Task: estimate the r2SCAN result for RuAg$_{4}$O$_{5}$ (I4/m, No. 87).
Answer: density 7.62 g/cc, energy relative to competing phases 50 meV atom⁻¹, crystal binding energy relative to isolated atoms 3.62 eV/atom and electronic density of states at the Fermi level N(E$_{F}$) 0.28 per eV per atom

In the lab, CsSrI3 (Cmcm) shows a density of 4.25 g/cm³ (single crystal, Eu-doped).
Q: What does r2SCAN give for cesium strontium iodide (Cmcm, No. 63)?
A: The density is 4.11 g/cc, the energy relative to competing phases is -11 meV atom⁻¹ and the crystal binding energy relative to isolated atoms is 3.17 eV/atom.

Task: estimate the r2SCAN result for Ni$_{3}$Ti$_{2}$ZrAs (Pmmn, No. 59).
Answer: density 7.36 g/cc, energy relative to competing phases 59 meV atom⁻¹, crystal binding energy relative to isolated atoms 5.23 eV/atom and electronic density of states at the Fermi level N(E$_{F}$) 0.51 per eV per atom

Task: estimate the r2SCAN result for Fe$_{3}$Mg$_{5}$H$_{20}$ (I$\bar{4}$m2, No. 119).
Answer: density 2.63 g/cc, energy relative to competing phases 45 meV atom⁻¹ and crystal binding energy relative to isolated atoms 2.69 eV/atom

Task: estimate the r2SCAN+U result for Mn$_{2}$LiO$_{3}$ (P$\bar{1}$, No. 2).
Answer: density 4.71 g/cc

Measurements on Si2ON2 (Cmc21) find a density of 2.81 g/cm³ (orthorhombic, theoretical density).
Task: estimate the r2SCAN+rVV10 result for sinoite (disilicon dinitride oxide).
Answer: density 2.83 g/cc, energy relative to competing phases -17 meV atom⁻¹ and crystal binding energy relative to isolated atoms 6.29 eV/atom

Task: estimate the r2SCAN result for ZrZn$_{2}$GeN$_{4}$ (Pc, No. 7).
Answer: density 6.14 g/cc, energy relative to competing phases 28 meV atom⁻¹ and crystal binding energy relative to isolated atoms 4.66 eV/atom

Q: What does r2SCAN give for MoZr$_{3}$N$_{6}$ (R3, No. 146)?
A: The density is 6.02 g/cc, the energy relative to competing phases is 121 meV atom⁻¹ and the crystal binding energy relative to isolated atoms is 6.42 eV/atom.

Task: estimate the r2SCAN+rVV10 result for MoSiO$_{5}$ (P2$_{1}$, No. 4).
Answer: density 3.76 g/cc, energy relative to competing phases 18 meV atom⁻¹ and crystal binding energy relative to isolated atoms 6.07 eV/atom

Experiment gives MnAlGe (P4/nmm) a density of 5.65 g/cm³ (tetragonal).
Q: What does r2SCAN give for Cu2Sb-type manganese aluminum germanide (P4/nmm, No. 129)?
A: The density is 5.76 g/cc, the energy relative to competing phases is 20 meV atom⁻¹, the crystal binding energy relative to isolated atoms is 3.76 eV/atom and the electronic density of states at the Fermi level N(E$_{F}$) is 0.31 per eV per atom.

In experiments on CsF (Fm-3m), the density is 4.64 g/cm³ (single crystal) and the cohesive energy is 171.5 kcal/mol, or 3.718 eV per atom.
Task: estimate the r2SCAN result for rocksalt cesium fluoride (Fm$\bar{3}$m, No. 225).
Answer: density 4.64 g/cc, energy relative to competing phases -351 meV atom⁻¹ and crystal binding energy relative to isolated atoms 3.64 eV/atom

Task: estimate the r2SCAN result for Mn$_{3}$Ta$_{3}$C (P4/mmm, No. 123).
Answer: density 11.58 g/cc, energy relative to competing phases 179 meV atom⁻¹, crystal binding energy relative to isolated atoms 6.04 eV/atom and electronic density of states at the Fermi level N(E$_{F}$) 0.55 per eV per atom